DFT results

the (0001) YGa₃ surface (space group P6₃/mmc, no. 194) (4.5 Å film) was studied in PET-MAD-S 1.6 (machine-learned potential), where its surface energy γ equals 1.0 J/m2.

Within r2SCAN+D4, the (001) strontium disilicide surface (space group P4₃32, no. 212) (8.1 Å film) is found to have a surface energy γ of 1.0 J/m2.

Within SevenNet-0 (machine-learned potential), the (010) surface of In4AlP3Sb2 (space group R3m) (4.3 Å film) is found to have a surface energy γ of 0.4 J/m2.

Within SevenNet-l3i5 (machine-learned potential), the (010) Pt₃Se₂Te₄ surface (space group Cm, no. 8) (7.9 Å film) is found to have a surface energy γ of 0.6 J/m2.

Within DFT (PBEsol), the (110) L21 Co₂FeGe surface (8.0 Å film) is found to have a surface energy γ of 1.9 J/m2.

the (100) AgCu₂Al₃O₆ surface (space group C2/m, no. 12) (6.5 Å film) was studied in MACE-MPA-0 (machine-learned potential), where its surface energy γ equals 2.4 J/m2.

the (010) Ga₂AsN surface (space group Cm, no. 8) (5.3 Å film) was studied in DFT (PBE) (remark: doubtful: it includes the strain energy of another functional's geometry), where its surface energy γ equals 0.7 J/m2.

The (11-20) surface of PbSnSSe (space group R3m) (6.4 Å film) was studied in PET-OMAD-S (machine-learned potential), where its surface energy γ equals 0.5 J/m2.

The (11-20) surface of AlGaN2 (space group P3m1) (9.4 Å film) was studied in DFT (PBEsol), where its surface energy γ equals 2.1 J/m2.

Within DFT (PBEsol), the (112̄0) InGaNAs surface (space group P3m1, no. 156) (7.4 Å film) (remark: doubtful: it includes the strain energy of another functional's geometry) is found to have a surface energy γ of 0.0 J/m2.

Within DFT (PBE), the (110) AgBiO₂ surface (space group Pmc2₁, no. 26) (3.5 Å film) is found to have a surface energy γ of 0.1 J/m2.

Within PET-MAD-S 1.6 (machine-learned potential), the (112̄0) tantalum carbide surface (space group P6₃/mmc, no. 194) (5.6 Å film) is found to have a surface energy γ of 2.7 J/m2. In experiments on TaC (phase not stated), the mean surface energy is 1.29 J/m² (1373 K).